Computed values

the gas-phase reaction Pt(MeCp)(CH3)3 → Pt(MeCp)(CH3) + C2H6 was studied in PBE0-D3(BJ) (remark: not checked against measurements; a ground state's spin is unsure), where its Δ_rH(298 K) equals 89.8 kJ mol⁻¹ and its ΔrS at 298 K, 1 bar equals 157 J/(mol K).

tetragonal Nb5Ni4P4 in I4/m (after r2SCAN structural relaxation) was studied in HSE, where its mean Fermi velocity v_F equals 3.70 ×10⁵ m/s.

Within B2GP-PLYP-D3(BJ)//ωB97X-D3(BJ), the Lu–I bond in gas-phase LuI (remark: not checked against measurements; includes a large, rough spin-orbit shift; an atom's spin-orbit lowering may be too small) is found to have a bond dissociation energy (BDE) at 0 K of 4.22 eV.

Within optB88-vdW//rev-vdW-DF2, an orthorhombic HfSi(110) slab in Pnma (outer planes as cut: Hf/Hf/Si/Si at depths of 0.0/0.5/0.9/1.2 Å, axes: 6.9 × 3.8 × 5.2 Å) (remark: not checked against measurements) is found to have a work function of 3.54 eV.

Within CCSD(T)//ωB97X-D3(BJ), gaseous NFBr (name: bromofluoronitrogen) (remark: not checked against measurements) is found to have a vertical ionization energy of 10.42 eV, a first adiabatic ionization energy of 10.31 eV, a vertical EA of 1.30 eV, an EA (adiabatic, anion made up of loosely associated fragments) of 1.94 eV and a vertical detachment energy of the anion (weakly bound fragments) of 3.28 eV.

Within r²SCAN+rVV10, WCl5 adsorbed on a full inhibitor layer of (dimethylamino)trimethylsilane (bound by SiMe3(NMe2) → SiC5H14N* + ½ H2; 2.0 per nm²), less one molecule per cell, on pristine W(110) (surface cell area 1.48 nm²) (remark: not checked against measurements) is found to have a molecular adsorption energy, E(surface + molecule) − E(surface) − E(molecule) of -6.71 eV.

the elementary step Al(C2H5)Cl2* + * → AlCl2* + C2H5* on Al-terminated Al3Ti(110) was studied in optB88-vdW//rev-vdW-DF2 (remark: the same calculation in rev-vdW-DF2 missed its lab check), where its energy barrier for the surface reaction from the adsorbed initial state equals 0.42 eV and its E_TS relative to the gas-phase reactant equals -1.41 eV.

an unsupported (100) nanosheet comprising 8 cationic layers of orthorhombic Pca21-Hf0.5Zr0.5O2 (P ∥ c, alternating Hf/Zr planes, unpassivated) was studied in r²SCAN+rVV10 (remark: not checked against measurements), where its cation layer 1 effective coordination number (layers numbered from the +P face) equals 4.9, its cation layer 2 effective coordination number (layers numbered from the +P face) equals 6.2, its cation layer 3 effective coordination number (layers numbered from the +P face) equals 6.6, its cation layer 4 effective coordination number (layers numbered from the +P face) equals 6.7, its cation layer 5 effective coordination number (layers numbered from the +P face) equals 6.7 and its cation layer 6 effective coordination number (layers numbered from the +P face) equals 6.6.

The initial uptake of bis(cyclopentadienyl)ruthenium after the inhibitor acetic acid (100 Pa; a layer with a one-molecule gap in each cell wherever it stays) on bare TiN(100) surface versus an amorphous SiO2 surface with 4.1 OH per nm² (precursor pressure of 10 Pa) was studied in transition-state theory on optB88-vdW//r²SCAN+rVV10 (no better than guessing on published processes) (remark: r2SCAN+rVV10 missed its lab check on sticking probabilities; first steps on ideal surfaces, not a film's selectivity; one patch of a glass that a learned potential made; the limits are for a further step that takes 1 s or no time; the slab has a lower form; this approach missed its lab check on selectivity; uptake on TiN(100) is rough), where its lower-bound log₁₀ uptake-rate ratio, TiN(100)/SiO2, at 150 °C equals 12.7 and its upper limit of lg(R_TiN(100)/R_SiO2) at T = 150 °C equals 20.7.

Within r²SCAN with half a core hole, an O atom (neighbours Ga at 1.84 Å (which has 4 O), Zn at 2.04 Å (4 O), Zn at 2.06 Å (4 O), In at 2.20 Å (6 O); 3.68 Å from the defect) at an O vacancy (charge +2; the missing O was bonded to 2 In, 1 Ga and 1 Zn; nearest metals In at 2.0 Å, Zn at 2.2 Å, Ga at 2.3 Å, In at 2.7 Å and Zn at 3.3 Å) in amorphous In-Ga-Zn oxide (In:Ga:Zn = 1:3:6) (remark: such values missed their lab check; a learned potential made the glass; includes a lasting rearrangement of the glass) is found to have an O K-edge onset energy relative to that of the same atom in the defect-free cell of 0.13 eV and an O K-edge XAS spectral centroid relative to that of the same atom in the absence of the defect of 0.25 eV.

The Ga-Fe pair (Ga_Si–Fe_i) in diamond cubic Si in Fd-3m (charge 0, spin 3/2, about C3v symmetry, nucleus: Si with 4 Si at 2.35 to 2.36 Å, 4.58 Å from the atom with the most spin, mean of 3 alike) was studied in r²SCAN on HSE06 geometries, where its spin-up minus spin-down electron count in the atom's Voronoi cell equals 0.005 electrons.

Within HISS, a substitutional nitrogen impurity (N_O) in amorphous InGaZnO4 (on O site, pre-defect bond distances 2.02 Å to Ga and 2.11/2.16/2.29 Å to In) (remark: a learned potential made the glass; not checked against measurements, and a related check on crystals missed; a single hole may be bound too weakly; one site in one model) is found to have a (0/−) CTL below the CBM of 1.42 eV and a (0/−) CTL above the VBM of 2.13 eV.

Within HSE06 at r²SCAN's lattice, the H-N pair (H_i–N_i) in wurtzite AlN in P6_3mc (charge -2, Cs symmetry, local vibrational mode: the highest of 4) is found to have a harmonic wavenumber for a supercell of 72 lattice sites with single-k-point sampling of 1799 cm^-1.

gaseous C2F5CH=CH2 (name: 3,3,4,4,4-pentafluoro-1-butene) was studied in binary-encounter-Bethe (BEB) theory on Hartree-Fock orbitals with an ωB97M-V threshold (remark: not checked against measurements), where its electron energy at the ionization cross section maximum equals 110 eV.

The reaction Si-O + HF → Si-F + H-O of one molecule with one Si-O bond in Si32C16O48H32 model of organosilicate glass (SiCOH) in which one bridge in four is CH2 (scission of one 1.63 Å bond chosen for its low-lying transition state, with 3 O and 1 C around the attacked silicon and 2 Si subtending 138° at the leaving oxygen) was studied in rev-vdW-DF2 on r²SCAN+rVV10 geometries (remark: not checked against measurements; the glass is a bond-switching model), where its reactant complex energy with respect to the isolated molecule and the empty glass equals -0.47 eV.

The reaction MoO2Cl2 → MoO2Cl2* (between the inhibitors) at a full inhibitor layer of ethanethiol (bound by EtSH → C2H5S* + ½ H2; 5.9 per nm²), less one molecule per cell, on bare Mo(110) (1.54 nm² cell) was studied in optB88-vdW//r²SCAN+rVV10 (remark: not checked against measurements; the top may be a constrained point on the way into the layer), where its ΔE_TS (vs. separated reactants) equals -1.08 eV.

dissociative electron attachment to gas-phase CH2FCHF2 forming CH2F⁻ and CHF2 (parent molecule: 1,1,2-trifluoroethane) was studied in CCSD(T)//ωB97X-D3(BJ) (remark: not checked against measurements), where its 0 K thermochemical limit for the reaction equals 3.82 eV.

Within r²SCAN on r²SCAN+rVV10 geometries, one triplet O2 molecule in hydrogenated amorphous silicon carbonitride (SiCN:H) with 21% H (modelled as Si46N32C26H28) (at one cell's bottleneck, in a ring of 8 Si, 4 C and 4 N atoms, centred 1.68 Å from the nearest atom of the undisturbed glass, closest contact O to H 1.87 Å) (remark: not checked against measurements; the glass is a bond-switching model; the search can miss sites where the gas takes an electron or reacts; for the intact gas, which may also react with the glass) is found to have a permeation barrier (highest point on the lowest-barrier path through the glass, relative to the free gas) of 1.41 eV and an activation energy for diffusion, from the most stable site to the top of the easiest path through the glass of 1.50 eV.

Within r²SCAN+rVV10 on rescaled rev-vdW-DF2 geometries, Ni_Al in CuAl2(001) (θ phase, Al termination, depth 4.7 Å) (remark: the same calculation in rev-vdW-DF2 missed its lab check on pure metals) is found to have an energy of substituting an atom from ferromagnetic solid nickel for aluminum, with the removed atom going to solid aluminum of 0.02 eV.

Within ωB97M-V//ωB97X-D3(BJ), gaseous CoCl2(OH) (name: dichloro(hydroxo)cobalt) (remark: not checked against measurements) is found to have a vertical ionization energy of 11.13 eV, a vertical EA of 3.60 eV and an adiabatic electron affinity (AEA) of 3.97 eV.

Within PBEsol on r²SCAN geometries, interstitial Ru in amorphous TiO2 (ensemble mean over amorphous models, lowest-energy site in each) (remark: not checked against measurements; a learned potential made the glass) is found to have a (4+/3+) CTL above the VBM of 1.37 eV and a (3+/2+) CTL above the VBM of 1.57 eV.

Mo((CH3)3CN)2(N(CH3)2)2(NH) adsorbed on Mo/N-terminated β-Mo2N(001) was studied in r²SCAN+rVV10//rev-vdW-DF2 (remark: the same calculation in rev-vdW-DF2 missed its lab check), where its E_form using solid Mo and CH4, NH3 and H2 gases as references equals 6.33 eV.

Within HSE06+rVV10 on r²SCAN+rVV10 geometries, lone Ga atom on a substrate-free pristine InSe single layer (adsorption configuration, supercell of 64 atoms excluding the adatom) (remark: the spin state depends on the k-mesh) is found to have an E_HOMO − E_vac (atom side) of -3.94 eV and a lowest unoccupied eigenvalue aligned to the electrostatic vacuum potential on the atom's side of -3.80 eV.

Within ωB97M-V//ωB97X-D3(BJ), the gas-phase dissociation GeMe3(OAc)⁺ → GeMe2(OAc)⁺ + CH3 (remark: not checked against measurements) is found to have a dissociation energy D_0 of 0.32 eV.

Within CCSD(T)//ωB97X-D3(BJ), the gas-phase dissociative electron attachment e⁻ + Al(iBu)Cl2 → AlCl2 + iBu⁻ (remark: not checked against measurements) is found to have a 0 K thermochemical limit for the reaction of 3.34 eV.

the gas-phase reaction TiBr4 + H2O → TiBr3(OH) + HBr was studied in transition-state theory on ωB97M-V//PBE0-D3(BJ) (remark: not checked against measurements; the barrier from the reactants' complex may be much higher), where its log10(k′/s⁻¹), with k′ the pseudo-first-order rate constant at 100 Pa co-reactant and 200 °C equals -1.4, its log10(k′/s⁻¹), with k′ the pseudo-first-order rate constant at 100 Pa co-reactant and 300 °C equals -0.5 and its log10(k′/s⁻¹), with k′ the pseudo-first-order rate constant at 100 Pa co-reactant and 400 °C equals 0.1.

RhCl2 adsorbed on Si-terminated MnP-type RhSi(011) (axes b < a < c) was studied in RPBE//rev-vdW-DF2 (remark: the same calculation in rev-vdW-DF2 missed its lab check; some starts fell apart, so it may be short-lived), where its formation energy relative to Rh(s), HCl(g) and H2(g) equals -0.87 eV.

Within HSE06 ΔSCF on r²SCAN+rVV10 geometries, an F atom (bonded to Xe, and to Al of the surface) of intact adsorbed XeF2 on F-terminated amorphous Al2O3 (7.2 F nm⁻²) (adsorption density 0.90 nm⁻²) (remark: its lab check passed, but had no case like this; one small patch, and a learned potential made the glass; the surface is metastable, as it has a lower form; at best metastable, as a reacted form is lower; less sure, as electrons probably drifted into a level that the hole pulls down) is found to have a F 1s core-electron binding energy (CEBE) from the adsorbate-free substrate's vacuum level on a scale anchored to one measured line of 692.67 eV.

Within RPBE//rev-vdW-DF2, NiCp2 adsorbed on Ni(111) (remark: the same calculation in rev-vdW-DF2 missed its lab check) is found to have an adsorption energy (negative values indicate binding) of 0.05 eV and a formation energy relative to Ni(s), CH4(g) and H2(g) of 14.01 eV.

Within r²SCAN+rVV10 + harmonic transition-state theory on rescaled rev-vdW-DF2 geometries and vibrations, outward diffusion of H at the Si-terminated PtSi(011) surface (axes b < a < c, 1.3 H atoms/nm², from its most stable site up to 2.37 Å deep to that on the surface, no tunneling) (remark: not checked against measurements; a host atom moved far off its site) is found to have a log10 of the rate coefficient in 1/s at 200 °C of 7.4, a log10 of the rate coefficient in 1/s at 300 °C of 8.4 and a log10 of the rate coefficient in 1/s at 400 °C of 9.2.

A Ga atom (neighbours O at 1.83, 1.86, 1.87, 1.94 and 2.13 Å; nearest metal Ga at 2.91 Å; 5.11 Å from the defect) at an O vacancy (charge +1; the missing O was bonded to 3 Ga; nearest metals Ga at 1.9 Å, Ga at 2.1 Å, Ga at 2.4 Å, Ga at 2.4 Å and Ga at 3.2 Å) in a-GaZnO (Ga:Zn = 5:1) was studied in r²SCAN (remark: a learned potential made the glass; this form is never the stable one in HSE06), where its s-like net spin within the atom's PAW radius equals 0.002 electrons, its n_p↑ − n_p↓ within the atomic PAW sphere equals 0.001 electrons and its d component of the site-projected spin magnetisation (PAW sphere) equals 0.001 electrons.

A Zn atom (bonded to 5 O; to 4 O without the defect; 3.27 Å from the defect) at interstitial H (charge -1; as H on metal; nearest metals Zn at 1.6 Å, In at 2.3 Å, In at 2.5 Å, Zn at 2.8 Å and In at 3.1 Å) in amorphous In-Zn oxide (In:Zn = 1:2) was studied in HSE06 on r²SCAN geometries (remark: such values missed their lab check; a learned potential made the glass; the structure isn't a minimum in HSE06; usually not the lowest form at this charge; includes a lasting rearrangement of the glass), where its ⁶⁷Zn quadrupolar coupling constant C_Q equals 11.9 MHz.